Simulation summary

Calculations on the Si supercell with 2 N and 1 H inserted (q = +1, structure 016200) with our DFT code (PBEsol) yield a relative energy (starting structure = 0) of -0.96 eV. With our DFT code (PBEsol), we obtain for MoSe2: monolayer MoSe2 with 3 O and 1 H added, and 1 Se removed, structure 61cad9 a relative energy (starting structure = 0) of 0.15 eV. Calculations on Ge: germanium with 1 B, 1 C and 1 H added, and 2 Ge removed, structure 2ba5be with our DFT code (PBEsol) yield a relative energy (starting structure = 0) of 0.10 eV. Calculations on orthorhombic Mg3ZnO4 (#65) with r2SCAN meta-GGA yield a computed Eg of 4.21 eV. With HSE06+D3, we obtain for rhombohedral Sn2Sb2O3F12 (#167) a cell volume per atom of 13.1 Å³ per atom. With HSE06 hybrid DFT, we obtain for tetragonal NaTl2YCl6 (#87) a computed Eg (direct) of 5.18 eV. With r2SCAN+rVV10, we obtain for cubic Ti3Pt (#223) (remark: the magnetic order is undecided) a magnetic moment per atom of 0.12 μB per atom. Calculations on tetragonal Lu2Cu2In (#127) with r2SCAN meta-GGA yield a magnetic moment per atom of 0.00 μB per atom. With r2SCAN meta-GGA, we obtain for tetragonal Li2PdH2 (#139) a magnetic moment per atom of 0.00 μB per atom. With r2SCAN meta-GGA, we obtain for tetragonal RbPd2Ge2 (#139) a crystal density of 6.03 g/cm³, an energy relative to competing phases of 62 meV atom⁻¹, a cohesive energy Ec of 3.70 eV/atom and a density of states at the Fermi level of 0.43 per eV per atom. With r2SCAN meta-GGA, we obtain for hexagonal LaCuO2 (#194) a magnetic moment per atom of 0.00 μB per atom. With VASP (PBEsol with hybrid band edges), we obtain for SnSe with 35% SnS, doped with 10^17 cm⁻³ Na, grown at 480 °C with anion share 1 a log₁₀ of the hole density in cm⁻³ of 19.05, a log10 of the compensating charge concentration in cm⁻³ of 12.93, a log₁₀(solubility/cm⁻³) of 20.07 and a supersaturation Δμ of -0.639 eV. With HSE06 hybrid DFT, we obtain for Cs2NaErCl6 (Fm-3m) (remark: 4f levels left out) a computed Eg of 6.71 eV. With our DFT code (PBEsol), we obtain for SiO2: α-quartz with 1 C, 1 Na and 1 O added, in charge state +1, structure f7f709 a relative energy (starting structure = 0) of -0.09 eV. Calculations on orthorhombic PdGeP(013) surface (#61) with r2SCAN+rVV10 yield a surface energy of 1.27 J/m2. Calculations on the (100) surface of BOCl (P21/c) with r2SCAN+D4 yield an ionization energy of 7.39 eV. With HSE (33% exact exchange) defect energies in mass action, we obtain for GaSb:Cd (N_Cd = 10^18.92 cm⁻³, T_growth = 400 °C, anion share = 0.7) a log₁₀ of the hole density in cm⁻³ of 18.92 and a supersaturation Δμ of -0.184 eV. Calculations on tetragonal Cs3Sr2Al10Ge2(001) surface (#139) (alternate slab termination) with r2SCAN+rVV10 yield a surface energy of 0.11 J/m2. With r2SCAN+rVV10, we obtain for rhombohedral cesium calcium phosphate (CsCaPO4) (#146) a magnetic moment per atom of 0.00 μB per atom. Calculations on monoclinic Na2ZrS3 (#12) with r2SCAN meta-GGA yield a magnetic moment per atom of 0.00 μB per atom. With r2SCAN, with faces that a learned potential relaxed and DFT didn't, we obtain for ScNbO4 (I41md) an E_f (5 nm NP, from slabs relaxed by MLIP, not DFT) of -3.201 eV/atom. With r2SCAN meta-GGA, we obtain for cubic Ba2PtHg(311) surface (#225) (alternate slab termination) a surface energy of 0.51 J/m2. With r2SCAN+rVV10, we obtain for tetragonal CsHf3Sb2(001) surface (#123) a WF of 1.88 eV. With r2SCAN meta-GGA, we obtain for Zr8Ir8Ge8O (Cm) (no spin) a cell volume per atom of 16.5 Å³ per atom. Calculations on orthorhombic Ca2La3Al2Si8 (#71) with DFT (PBE) yield a formation energy of -0.47 eV/atom. With r2SCAN meta-GGA, we obtain for DyCo2NiB2 (Cmmm) a formation energy of -0.46 eV/atom. Calculations on CsAu4InS4 (P-421c) with r2SCAN+rVV10 yield a crystal density of 6.85 g/cm³ and a cohesive energy Ec of 3.56 eV/atom. With HSE06+D3, we obtain for triclinic ZrS2Br2 (#2) a computed Eg (direct) of 2.26 eV, a crystal density of 4.19 g/cm³ and an energy relative to competing phases of -7 meV atom⁻¹. Experiment gives Sb2O3 (Pccn) a formation enthalpy of -708.6 kJ/mol (valentinite, orthorhombic, 298 K). With r2SCAN meta-GGA, we obtain for orthorhombic antimony trioxide (#56) a formation energy of -1.40 eV/atom. Calculations on hexagonal ThSnCl6 (#174) with r2SCAN+rVV10 yield a formation energy of -2.07 eV/atom. With DD-r2SCANH with spin-orbit coupling, we obtain for rhombohedral Ba2BiInO6 (#148) a computed Eg of 1.82 eV. With r2SCAN meta-GGA, we obtain for hexagonal AcCuSi (#187) a formation energy of -0.59 eV/atom.